Task: estimate the PBE+D3(BJ) result for a two-dimensional structure of SbSe4V (P2/m, #10) (N = 2 layers) (remark: doubtful: the cells may differ in a second way, such as a distortion that only some of them made, so their differences needn't come from the stated change).
Answer: density of states N(E) averaged over approximately E_F ± 0.2 eV 0.470 states/eV per atom, spin polarization ratio near the Fermi energy 36.62 % and largest atomic spin magnetic moment 0.521 μB

Q: What does DFT-r2SCAN give for a (100)-oriented surface of tetragonal AsGe (16.8 Å thin film) (remark: doubtful)?
A: The density of states N(E) averaged over approximately E_F ± 0.2 eV is 0.337 states/eV per atom.